DFT results

* rhombohedral Li4 Pu1 Sc3 Se8 (R-3m): r²SCAN average atomic basin volume of lithium from Bader analysis 4.0 Å^3, average atomic basin volume of scandium from Bader analysis 10.9 Å^3, average atomic basin volume of plutonium from Bader analysis 20.3 Å^3, average atomic basin volume of selenium from Bader analysis 34.6 Å^3
* trigonal Ag8 In3 La1 (P3m1): r²SCAN mean atoms-in-molecules (AIM) charge on La 1.50 e, mean atoms-in-molecules (AIM) charge on Ag -0.25 e, mean atoms-in-molecules (AIM) charge on In 0.16 e
* monoclinic Ga1 H1 Te1 (Cm): r2SCAN+rVV10 average volume per atom 25.7 Å^3/atom
* tetragonal Cr2 Ni1 V3 (P4/mmm): r²SCAN mean atoms-in-molecules (AIM) charge on V 0.62 e, mean atoms-in-molecules (AIM) charge on Cr -0.41 e, mean atoms-in-molecules (AIM) charge on Ni -1.04 e
* orthorhombic Fe6 Pt5 Rh1 (Immm): r²SCAN nearest-neighbour Fe–Rh distance 2.65 Å, nearest-neighbour Fe–Pt distance 2.66 Å
* hexagonal Au1 Ge1 La1 (P63/mmc): r²SCAN (remark: metallic, and in good metals electrons carry most of the heat) bulk-to-shear modulus ratio 2.03, longitudinal sound velocity v_L 3.93 km/s, shear wave velocity 2.15 km/s, v_m 2.39 km/s, T_Debye 247 K, minimal lattice thermal conductivity (k_min) 0.55 W/mK
* orthorhombic Au1 Sn1 (Fddd): r²SCAN 5d-projected electron count per Au site in the occupied bands 9.6, E_F-referenced center of mass of the occupied Au 5d partial DOS -4.98 eV, 5s-projected electron count per Sn site in the occupied bands 1.7, E_F-referenced center of mass of the occupied Sn 5s partial DOS -7.00 eV, 5p-projected electron count per Sn site in the occupied bands 2.5, E_F-referenced center of mass of the occupied Sn 5p partial DOS -3.58 eV
* monoclinic As1 Mn1 Te4 (P2/m): r2SCAN + SOC magneto-crystalline anisotropy energy density K_MCA 1.07 MJ/m³, magnetocrystalline energy 1.1 meV per magnetic atom, magnetic polarization J (spin only) 0.19 T
* Cu2MgSnSe4 (I-4): r²SCAN ab-plane effective electron mass 0.088 mₑ, effective mass of electrons along the crystallographic c axis 0.092 mₑ
* tetragonal Au1 Ga1 Zr2 (P4/mmm): r²SCAN enthalpy of formation -0.58 eV atom⁻¹
* CsUOsO6 (Imma): r²SCAN effective mass of electrons along the crystallographic c axis 1.7 mₑ, electron effective mass m_e* along the a direction 3.2 mₑ, electron effective mass along [010] 6.1 mₑ
* CsCuZnTe2 (Cmme): r2SCAN+rVV10 zz component of the Cs electric-field-gradient tensor in its principal axis system 1.82 ×10²¹ V/m², η of the EFG at Cs 0.40, Cs quadrupolar coupling constant C_Q (absolute value) 0.151 MHz, maximum cesium nuclear quadrupole resonance (NQR) frequency 0.032 MHz, zz component of the Cu electric-field-gradient tensor in its principal axis system -8.98 ×10²¹ V/m², η of the EFG at Cu 0.24